PdCuP₂O₇ (space group C2, No. 5), V(O)⁰ center (site 1 of 4), 33-atom cell, from the pure elements by r2SCAN meta-GGA (remark: not the ground state; doubtful: it includes the strain energy of another functional's geometry) -> defect formation energy 3.99 eV
TaWMo₅ (space group I4mm, No. 107), Mo(Ta)⁰ center, 35-atom cell, from the pure elements by GGA-PBEsol -> defect formation energy 0.57 eV